When the mercury gallium chloride HgGaCl<sub>4</sub> (P-1) is calculated with r²SCAN+rVV10, the gap slope with pressure is -42.5 meV/GPa, the calculated gap slope with log volume is 0.54 eV, the calculated least direct gap slope with log volume is 0.96 eV and the hydrostatic bulk modulus is 12.7 GPa.
We ran r²SCAN on Y4MgIr (F-43m) and found that its plasma frequency is 1.39 eV, its rms Fermi velocity is 1.35 ×10⁵ m/s and its resistivity times mean free path is 38.0 ×10⁻¹⁶ Ω m².
We ran r²SCAN+rVV10 on the 121Sb Mössbauer spectrum of Ba3Cu2Sb4 (C2/m) and found that its mean isomer shift against InSb is 0.48 mm/s.
When the barium palladium arsenide Ba<sub>3</sub>PdAs<sub>4</sub> (Immm) is calculated with r²SCAN+rVV10, the mean Bader basin volume (Ba) is 29.3 Å³, the mean Bader basin volume (Pd) is 25.6 Å³ and the mean Bader basin volume (As) is 31.9 Å³.